Simulation summary

compound & case & method & remark & C_Q(¹⁷O) [MHz] & electric field gradient asymmetry parameter \\
\hline
InGaZnO$_4$ in the amorphous state & O atom (bonded to 3 In and 1 Ga at 1.87 to 2.47 Å), quenched structure 5, no defects & DFT (r2SCAN) & such values missed their lab check; a learned potential made the glass & 2.92 & 0.66 \\